DFT results

ThPbF6 (P321), anion: F, start: crystal; r2SCAN (remark: the crystal is unstable); energy of hydrolysis to HF: 0.79 eV per H₂O